{"compound": "chromous oxide", "space_group": "P4₂/mmc", "method": "r²SCAN", "remark": "doubtful", "harmonic mean of the directional hole effective masses [mₑ]": 3.980}
{"compound": "Mg4Zn3O7", "space_group": "R3m", "system": "-4.5% biaxial strain in the (11-20) plane", "method": "GGA-PBEsol", "harmonic mean of the directional hole effective masses [mₑ]": 1.191, "energy difference ΔE with respect to the unstrained lattice [meV atom⁻¹]": 46.16, "mean in-plane normal stress in the tension-positive convention [GPa]": -17.94}
{"compound": "Ba₂LaBiO₆", "space_group": "R3̄", "method": "GGA-PBEsol", "remark": "doubtful", "harmonic mean of the directional hole effective masses [mₑ]": 1.579}
{"compound": "Pb₂CdZnO₂S₂", "space_group": "P3m1", "method": "rVV10", "harmonic mean of the directional hole effective masses [mₑ]": 0.599, "G_H [GPa]": 22.92, "polycrystalline Young's modulus (Hill) [GPa]": 61.47, "stiffness matrix element C11 [GPa]": 97.55, "stiffness matrix element C12 [GPa]": 50.23}
{"compound": "Mg₃Al₂SiO₈", "space_group": "Cm", "system": "(010)-plane biaxial strain: +1%", "method": "HLE16", "harmonic mean of the directional hole effective masses [mₑ]": 3.614}
{"compound": "C₁₀H₆O₂", "space_group": "P1̄", "system": "at 0.5 GPa", "method": "r2SCAN+D3(BJ)-ATM", "harmonic mean of the directional hole effective masses [mₑ]": 1.539}
{"compound": "ZnIn3AsTe4", "space_group": "P1", "method": "r²SCAN", "harmonic mean of the directional hole effective masses [mₑ]": 0.214}
{"compound": "SiSSe", "space_group": "Ima2", "method": "PBEsol+D3", "harmonic mean of the directional hole effective masses [mₑ]": 1.270}
{"compound": "CdInBr₃", "space_group": "Pnma", "system": "in the MgInBr₃ lattice", "method": "r²SCAN", "harmonic mean of the directional hole effective masses [mₑ]": 9.241}
{"compound": "SnPt₃S₈", "space_group": "C2/m", "system": "(100)-plane biaxial strain: +2.4%", "method": "DFT-LDA", "harmonic mean of the directional hole effective masses [mₑ]": 0.903}
{"compound": "C₆H₆N₄O₂", "space_group": "P1̄", "system": "at 2 GPa", "method": "r2SCAN+D3(BJ)-ATM", "remark": "doubtful", "harmonic mean of the directional hole effective masses [mₑ]": 4.345}
{"compound": "Mg₂Hg₂Zn₃S₇", "space_group": "Cm", "method": "r²SCAN", "harmonic mean of the directional hole effective masses [mₑ]": 0.492}
{"compound": "AuRhO2", "space_group": "R-3m", "system": "+1.8% shear strain between [1-100] and [0001]", "method": "GGA-PBEsol", "remark": "doubtful", "harmonic mean of the directional hole effective masses [mₑ]": 2.208}
{"compound": "NaAg₂AlCl₆", "space_group": "R3", "method": "AM05", "harmonic mean of the directional hole effective masses [mₑ]": 2.715}
{"compound": "Ag₂ZnSiSSe₃", "space_group": "Cm", "system": "(001) in-plane biaxial strain of +2.4%, no out-of-plane cell relaxation", "method": "GGA-PBEsol", "remark": "doubtful", "harmonic mean of the directional hole effective masses [mₑ]": 0.337}
{"compound": "YSc4GaN6", "space_group": "P3m1", "method": "optB88-vdW", "harmonic mean of the directional hole effective masses [mₑ]": 0.618}
{"compound": "Cd₄SSe₂Te", "space_group": "P4̄m2", "system": "ε_[001] = +1%, uniaxial", "method": "r²SCAN", "harmonic mean of the directional hole effective masses [mₑ]": 0.252, "energy difference ΔE with respect to the unstrained lattice [meV atom⁻¹]": 0.169, "σ_uniaxial (tensile > 0) [GPa]": 0.237}
{"compound": "Lu₂AlNbO₇", "space_group": "Cm", "system": "(001)-plane biaxial strain: +1.6%", "method": "r²SCAN", "remark": "doubtful", "harmonic mean of the directional hole effective masses [mₑ]": 3.688}
{"compound": "C₄H₄TlI₃N₂", "space_group": "P1̄", "system": "ε_[010] = -1.5%, uniaxial", "method": "r2SCAN+D3(BJ)", "remark": "doubtful", "harmonic mean of the directional hole effective masses [mₑ]": 3.044}
{"compound": "zirconium(IV) molybdate", "space_group": "P3̄m1", "method": "vdW-DF-C09", "harmonic mean of the directional hole effective masses [mₑ]": 4.180}
{"compound": "CsSnSb", "space_group": "P6₃mc", "method": "r²SCAN", "harmonic mean of the directional hole effective masses [mₑ]": 0.257, "G_H [GPa]": 13.27, "polycrystalline Young's modulus (Hill) [GPa]": 33.30, "stiffness matrix element C11 [GPa]": 39.78, "stiffness matrix element C12 [GPa]": 15.89}
{"compound": "mercuric tungstate", "space_group": "I4₁/a", "method": "r²SCAN", "harmonic mean of the directional hole effective masses [mₑ]": 2.214}
{"compound": "chalcopyrite copper aluminum selenide", "system": "(100) in-plane biaxial strain of +3%, no out-of-plane cell relaxation", "method": "optB86b-vdW+U", "harmonic mean of the directional hole effective masses [mₑ]": 0.382}
{"compound": "wurtzite-derived Mg₂PN₃", "system": "(100)-plane biaxial strain: +1.2%", "method": "SCAN", "harmonic mean of the directional hole effective masses [mₑ]": 1.177}
{"compound": "dry ice (carbon dioxide)", "method": "rVV10", "remark": "doubtful", "harmonic mean of the directional hole effective masses [mₑ]": 4.245}
{"compound": "CdIn₄P₄S", "space_group": "R3m", "system": "(0001) in-plane biaxial strain of +2%, no out-of-plane cell relaxation", "method": "GGA-PBEsol", "harmonic mean of the directional hole effective masses [mₑ]": 0.104, "energy difference ΔE with respect to the unstrained lattice [meV atom⁻¹]": 9.183, "mean in-plane normal stress in the tension-positive convention [GPa]": 2.861}
{"compound": "HfIn₂F₈", "space_group": "C2/m", "method": "GGA-PBEsol", "harmonic mean of the directional hole effective masses [mₑ]": 1.370, "G_H [GPa]": 11.48, "polycrystalline Young's modulus (Hill) [GPa]": 30.88, "Poisson's ratio (Voigt–Reuss–Hill average)": 0.345, "polycrystalline longitudinal elastic wave velocity v_l [km/s]": 3.173}
{"compound": "Bi₄Ta₂O₁₁", "space_group": "P1̄", "method": "r²SCAN", "remark": "doubtful", "harmonic mean of the directional hole effective masses [mₑ]": 3.517}
{"compound": "Sr₂BiSbO₆", "space_group": "R3̄", "method": "GGA-PBEsol", "harmonic mean of the directional hole effective masses [mₑ]": 1.168}
{"compound": "C₃H₆N₆O₅", "space_group": "P2₁/c", "system": "at 3 GPa", "method": "r2SCAN+D3(BJ)", "remark": "doubtful", "harmonic mean of the directional hole effective masses [mₑ]": 5.965}
{"compound": "Rb4Te3Se", "space_group": "Pm", "system": "+3% biaxial strain in the (001) plane", "method": "rMS-RPBEl", "harmonic mean of the directional hole effective masses [mₑ]": 0.797}
{"compound": "Ag₆AsPO₈", "space_group": "R3", "system": "(101̄0)-plane biaxial strain: -3%", "method": "r²SCAN", "remark": "doubtful: the cells may differ in a second way, such as a distortion that only some of them made, so their differences needn't come from the stated change", "harmonic mean of the directional hole effective masses [mₑ]": 2.357}